{"formula": "Y-Ni-In compound Y6NiIn2", "sg": "P-62m, #189", "case": "substitutional tantalum on the yttrium site (Ta_Y) (14-fold site), 1 in 18", "xc": "r2SCAN+SOC", "ΔE_sub [eV]": 1.15}
{"formula": "yttrium zirconium germanide (YZrGe)", "sg": "P4/nmm, #129", "xc": "HSE06", "theoretical band gap Eg [eV]": 0.00}
{"formula": "pyrochlore indium disilicate", "case": "substitutional mercury on the indium site (Hg_In), 1 in 8", "xc": "r2SCAN", "theoretical largest energy gap near the Fermi level [eV]": 2.320, "theoretical electronic gap between occupied and empty levels [eV]": 0.000}
{"formula": "Hf-Mn-Ga compound Hf5Mn4Ga", "sg": "P4/mmm, #123", "case": "(110) surface, 8.9 Å film", "xc": "r2SCAN", "average nearest-neighbor distance [Å]": 2.716, "minimum atomic pair distance r_min [Å]": 2.655}
{"formula": "HfSeH2", "sg": "R3m, #160", "case": "neutral hafnium vacancy defect (Vac_Hf), 32-atom cell", "xc": "r2SCAN", "average outward displacement of the defect's nearest neighbors [Å]": 0.241, "maximum atomic displacement in the host lattice [Å]": 1.668}
{"formula": "strontium palladium nickel arsenide (Sr2PdNiAs4)", "sg": "Pm, #6", "xc": "MS-PBEl", "remark": "doubtful: the average over energy may be far from the value at the Fermi level itself, and can even change the other way", "near-Fermi-level density of states (DOS, window half-width ≈ 0.4 eV) [states/eV per atom]": 0.379}
{"formula": "purple gold (AuAl2)", "case": "substitutional sodium on the aluminum site (Na_Al), 3.12% Na", "xc": "PBEsol", "remark": "doubtful", "near-Fermi-level density of states (DOS, window half-width ≈ 0.4 eV) [states/eV per atom]": 0.347}
{"formula": "Mo2WSe4Te2", "case": "two-dimensional (2D) nanosheet", "xc": "revTPSS", "remark": "doubtful", "IP [eV]": 5.48}
{"formula": "hafnium titanium arsenide (Hf3TiAs4)", "sg": "P3m1, #156", "xc": "HSE06", "near-Fermi-level density of states (DOS, window half-width ≈ 0.2 eV) [states/eV per atom]": 0.229}
{"formula": "Rh-Pd compound RhPd5", "sg": "Cmmm, #65", "case": "(010) surface, 11.6 Å film", "xc": "PBEsol", "surface energy γ [J/m²]": 1.89}
{"formula": "Zr-Pd-Au compound ZrPd6Au2", "sg": "C2/m, #12", "xc": "EAM (force field)", "min. optical phonon freq. at Γ (imag. as negative) [cm-1]": 57.44}
{"formula": "zirconium palladium oxide (ZrPd2O6)", "sg": "P-31m, #162", "xc": "r2SCAN+D3(BJ)", "directionally averaged hole effective mass (harmonic mean) [m0]": 1.421}
{"formula": "strontium lanthanum silicide (SrLaSi4)", "sg": "I-4m2, #119", "case": "(100) surface, 6.6 Å film", "xc": "HISS+SOC", "near-Fermi-level density of states (DOS, window half-width ≈ 0.2 eV) [states/eV per atom]": 0.318}
{"formula": "Ca2Ni4ZnP3", "sg": "P-4m2", "xc": "PBEsol", "near-Fermi-level density of states (DOS, window half-width ≈ 0.4 eV) [states/eV per atom]": 0.529}
{"formula": "Yb-Zn-Pb compound YbZnPb", "sg": "P63mc, #186", "case": "(10-10) surface, 16.3 Å film", "xc": "GAM", "remark": "4f levels left out", "theoretical band gap Eg [eV]": 0.00}
{"formula": "Lu2CCl2", "sg": "R-3m, #166", "xc": "r2SCAN+D3(BJ)", "remark": "doubtful", "directionally averaged hole effective mass (harmonic mean) [m0]": 0.980}